compound & system & theory & remark & result \\
\hline
anatase-type TiO₂ doped with 1 Ti-site Sb and 1 O-site N per 16 formula units & lowest-energy arrangement found, stress-free, space group Pm, axes of the ideal anatase cell with a ≤ b, single domain at 0 K, clamped strain & LDA & the same calculation in r2SCAN+rVV10 missed its lab check & permittivity between fields of ±1 MV/cm (along b) 48.4; polarization induced by 1 MV/cm (along b, in the stiffer sense) 4.19 μC/cm²; energy density stored at 1 MV/cm (along b, in the stiffer sense) 2.09 J/cm³; polarization induced by 1 MV/cm (along b, in the softer sense) 4.20 μC/cm²; energy density stored at 1 MV/cm (along b, in the softer sense) 2.11 J/cm³ \\
Zn/Sb co-substituted rutile TiO₂ (1 Zn and 2 Sb per 16 f.u., each replacing one Ti) & stress-free P1 phase, most stable arrangement tested, ideal rutile frame with a ≤ b, single-domain state at fixed strain and 0 K & r²SCAN+rVV10 with PBEsol's Born charges and ε∞ & this method missed its lab check; the rutile cell can't hold a distortion that may lower it; functionals disagree on whether it's polar; the cell is polar, so this may be a frozen ferroelectric's response; its symmetry isn't settled; undoped rutile TiO2 comes out much too soft & permittivity between fields of ±1 MV/cm (along c) 226; polarization induced by 1 MV/cm (along c, in the stiffer sense) 18.88 μC/cm²; energy density stored at 1 MV/cm (along c, in the stiffer sense) 6.81 J/cm³; polarization induced by 1 MV/cm (along c, in the softer sense) 20.88 μC/cm²; energy density stored at 1 MV/cm (along c, in the softer sense) 7.73 J/cm³ \\
(110) superlattice composed of the perovskites SrTiO₃ and SrSnO₃ & 1 and 1 cation planes in alternation, σ = 0 cell, space group P21, pc a ≤ b, monodomain, clamped, 0 K & LDA & the same calculation in r2SCAN+rVV10 missed its lab check; omits the quantum motion that keeps real SrTiO3 non-polar & permittivity between fields of ±1 MV/cm (normal to the layers) 31.1; polarization induced by 1 MV/cm (normal to the layers) 2.67 μC/cm²; energy density stored at 1 MV/cm (normal to the layers) 1.34 J/cm³ \\
KNbO₃ crystallized in a perovskite lattice & (111) film at +2% biaxial strain, monoclinic Cm, pseudocubic axes named in order a ≤ b ≤ c, single-domain state at 0 K with strain fixed & r²SCAN+rVV10 with PBEsol's Born charges and ε∞ & this method missed its lab check & permittivity between fields of ±1 MV/cm (normal to the film) 29.6; polarization induced by 1 MV/cm (normal to the film, in the stiffer sense) 2.53 μC/cm²; energy density stored at 1 MV/cm (normal to the film, in the stiffer sense) 1.25 J/cm³ \\